First-principles data

crystal & space group & case & theory & remark & result \\
\hline
2H-molybdenum(IV) telluride & P6_3/mmc & Pb on the Mo site & hybrid DFT (HSE06) & - & highest stable charge state 1 e \\
antimonselite (antimony(III) selenide) & - & As at an interstitial site & hybrid DFT (HSE06) & a lower state may be missing; a further charge may be stable; this method missed its lab check & highest stable charge state 3 e \\
bixbyite scandium(III) oxide & - & Re on the Sc site, lattice site of multiplicity 8 and Wyckoff letter a, bonded to 6 O, bond lengths averaging 2.12 Å & r²SCAN with HSE06 band edges & - & highest stable charge state 4 e; lowest stable charge state q -2 e \\
α-GeSe & Pnma & Bi on Se's site & DD-RSH-CAM & a charge may not be stable; a further charge may be stable; this method missed its lab check & highest stable charge state 1 e \\
rutile TiO2 & P42/mnm & interstitial N & r²SCAN with HSE06 band edges & a lower state may be missing; a charge may not be stable; a further charge may be stable & highest stable charge state 5 e \\
hexagonal cadmium(II) sulfide & - & Au at an interstitial site & DD-RSH-CAM & a lower state may be missing; this method missed its lab check & highest stable charge state 1 e; lowest stable charge state q 0.00 e \\
HfSiO4 & I41/amd & interstitial Pt & DD-RSH-CAM & a further charge may be stable; a lower state may be missing; this method missed its lab check & highest stable charge state 4 e; lowest stable charge state q -4 e \\
Mg1 Se4 Zn3 & P-43m & Sr on the Zn site, atomically ordered alloy & DD-RSH-CAM & a charge may not be stable & highest stable charge state 2 e; lowest stable charge state q 0.00 e \\
Al3 In1 P4 & P-43m & Ir on the Al site, atomically ordered alloy & DD-RSH-CAM & - & highest stable charge state 2 e \\
dysprosium(III) oxide (Dy2O3) & Ia-3 & Ru on the Dy site, lattice site of multiplicity 8 and Wyckoff letter a, bonded to 6 O, bond lengths averaging 2.28 Å & hybrid DFT (HSE06) & - & highest stable charge state 2 e \\
Mg1 O2 Zn1 & Pmc2_1 & Li at an interstitial site, atomically ordered alloy & hybrid DFT (HSE06) & a lower state may be missing; this method missed its lab check & highest stable charge state 1 e; lowest stable charge state q 0.00 e \\
Al1 Ga3 P4 & P-43m & Zr on the Al site, atomically ordered alloy & DD-RSH-CAM & this method missed its lab check & highest stable charge state 1 e; lowest stable charge state q -1 e \\
Al1 In1 P2 & P-4m2 & Hf on the In site & r²SCAN with HSE06 band edges & a further charge may be stable; this method missed its lab check & highest stable charge state 1 e; lowest stable charge state q 0.00 e \\
rhombohedral Bi2Se3 & R-3m & Ge on Bi's site & DD-RSH-CAM & a further charge may be stable; this method missed its lab check & highest stable charge state 1 e; lowest stable charge state q -1 e \\
Al1 Ga1 Sb2 & P-4m2 & Mo on the Ga site, atomically ordered alloy & DD-RSH-CAM & - & highest stable charge state 1 e; lowest stable charge state q -1 e \\
fluorite cerium(IV) oxide & - & Mn on the Ce site & DD-RSH-CAM & this method missed its lab check & highest stable charge state 2 e \\